crystal & symmetry & case & method & remark & result \\
\hline
BN & F-43m & interstitial P, charge +1, no free-carrier scattering, 1e20 defects/cm³ & HSE06 (partly with r2SCAN force constants) + T-matrix and Boltzmann transport & the same calculation in r2SCAN missed its lab check on dopants that give free carriers; the defect's scattering is probably a little low & average phonon-defect scattering rate at 3 THz due to force-constant changes only 4.7 ns⁻¹; average phonon-defect scattering rate at 4 THz due to force-constant changes only 25 ns⁻¹; average phonon-defect scattering rate at 6 THz due to force-constant changes only 390 ns⁻¹; average phonon-defect scattering rate at 8 THz due to force-constant changes only 150 ns⁻¹; average phonon-defect scattering rate at 12 THz due to force-constant changes only 110 ns⁻¹; average phonon-defect scattering rate at 16 THz due to force-constant changes only 170 ns⁻¹ \\
4H-silicon carbide & P6$_3$mc, No. 186 & B on the C site, 4H polytype, quasi-cubic (k) C site, charge -1, no free-carrier scattering, 1e20 defects/cm³ & HSE06 (partly with r2SCAN force constants) + T-matrix and Boltzmann transport & the same calculation in r2SCAN missed its lab check on dopants that give free carriers; the defect's scattering is probably a little low; the change in the bonds probably reaches beyond the atoms calculated & average phonon-defect scattering rate at 2 THz due to force-constant changes only 0.012 ns⁻¹; average phonon-defect scattering rate at 3 THz due to force-constant changes only 0.060 ns⁻¹; average phonon-defect scattering rate at 4 THz due to force-constant changes only 0.19 ns⁻¹; average phonon-defect scattering rate at 6 THz due to force-constant changes only 1.2 ns⁻¹; average phonon-defect scattering rate at 8 THz due to force-constant changes only 9.1 ns⁻¹; average phonon-defect scattering rate at 12 THz due to force-constant changes only 19 ns⁻¹ \\
AlN (aluminum nitride) & - & Re on the Al site, neutral, 1e20 defects/cm³ & r2SCAN + T-matrix and Boltzmann transport & this method missed its lab check & average phonon-defect scattering rate at 2 THz due to force-constant changes only 0.55 ns⁻¹; average phonon-defect scattering rate at 3 THz due to force-constant changes only 3.2 ns⁻¹; average phonon-defect scattering rate at 4 THz due to force-constant changes only 12 ns⁻¹; average phonon-defect scattering rate at 6 THz due to force-constant changes only 95 ns⁻¹; average phonon-defect scattering rate at 8 THz due to force-constant changes only 86 ns⁻¹; average phonon-defect scattering rate at 12 THz due to force-constant changes only 61 ns⁻¹ \\
corundum (aluminum oxide) & - & N on the O site, charge -1, no free-carrier scattering, 1e20 defects/cm³ & PBEsol (partly with r2SCAN force constants) + T-matrix and Boltzmann transport & the same calculation in r2SCAN missed its lab check on dopants that give free carriers; the defect's scattering is probably a little low & average phonon-defect scattering rate at 2 THz due to force-constant changes only 0.025 ns⁻¹; average phonon-defect scattering rate at 3 THz due to force-constant changes only 0.14 ns⁻¹; average phonon-defect scattering rate at 4 THz due to force-constant changes only 0.60 ns⁻¹; average phonon-defect scattering rate at 6 THz due to force-constant changes only 7.3 ns⁻¹; average phonon-defect scattering rate at 8 THz due to force-constant changes only 29 ns⁻¹; average phonon-defect scattering rate at 12 THz due to force-constant changes only 72 ns⁻¹ \\
GaP (gallium(III) phosphide) & - & S on the P site, charge +1, no free-carrier scattering, 1e20 defects/cm³ & HSE06 (partly with r2SCAN force constants) + T-matrix and Boltzmann transport & the same calculation in r2SCAN missed its lab check on dopants that give free carriers; the defect's scattering is probably a little low & average phonon-defect scattering rate at 0.5 THz due to force-constant changes only 0.00083 ns⁻¹; average phonon-defect scattering rate at 1 THz due to force-constant changes only 0.017 ns⁻¹; average phonon-defect scattering rate at 1.5 THz due to force-constant changes only 0.13 ns⁻¹; average phonon-defect scattering rate at 2 THz due to force-constant changes only 0.95 ns⁻¹; average phonon-defect scattering rate at 3 THz due to force-constant changes only 17 ns⁻¹ \\
Ge (germanium) & - & substitutional S impurity, charge +1, 1 unpaired electron, no free-carrier scattering, 1e20 defects/cm³ & r2SCAN + T-matrix and Boltzmann transport & this method missed its lab check on dopants that give free carriers; leaves out scattering by the defect's spin or reorientation; sensitive to a small gap between the defect's levels & average phonon-defect scattering rate at 0.5 THz due to force-constant changes only 0.23 ns⁻¹; average phonon-defect scattering rate at 1 THz due to force-constant changes only 5.2 ns⁻¹; average phonon-defect scattering rate at 1.5 THz due to force-constant changes only 57 ns⁻¹; average phonon-defect scattering rate at 2 THz due to force-constant changes only 85 ns⁻¹; average phonon-defect scattering rate at 3 THz due to force-constant changes only 43 ns⁻¹; average phonon-defect scattering rate at 4 THz due to force-constant changes only 110 ns⁻¹ \\
ZnInGaO$_4$ (indium gallium zinc oxide) & R3m, No. 160 & B on the Ga site, ordered model, charge +2, B relaxed off the site, no free-carrier scattering, 1e20 defects/cm³ & PBEsol (partly with r2SCAN force constants) + T-matrix and Boltzmann transport & the same calculation in r2SCAN missed its lab check on dopants that give free carriers; the defect's scattering is probably a little low; the real, disordered material conducts heat much less well & average phonon-defect scattering rate at 0.5 THz due to force-constant changes only 0.098 ns⁻¹; average phonon-defect scattering rate at 1 THz due to force-constant changes only 1.5 ns⁻¹; average phonon-defect scattering rate at 1.5 THz due to force-constant changes only 9.5 ns⁻¹; average phonon-defect scattering rate at 2 THz due to force-constant changes only 47 ns⁻¹; average phonon-defect scattering rate at 3 THz due to force-constant changes only 91 ns⁻¹; average phonon-defect scattering rate at 4 THz due to force-constant changes only 99 ns⁻¹ \\
α-gallium(III) oxide & R-3c, No. 167 & B on the Ga site, neutral, B relaxed off the site, 1e20 defects/cm³ & PBEsol (partly with r2SCAN force constants) + T-matrix and Boltzmann transport & the same calculation in r2SCAN missed its lab check; the change in the bonds probably reaches beyond the atoms calculated & average phonon-defect scattering rate at 1.5 THz due to force-constant changes only 2.9 ns⁻¹; average phonon-defect scattering rate at 2 THz due to force-constant changes only 11 ns⁻¹; average phonon-defect scattering rate at 3 THz due to force-constant changes only 130 ns⁻¹; average phonon-defect scattering rate at 4 THz due to force-constant changes only 100 ns⁻¹; average phonon-defect scattering rate at 6 THz due to force-constant changes only 120 ns⁻¹; average phonon-defect scattering rate at 8 THz due to force-constant changes only 130 ns⁻¹ \\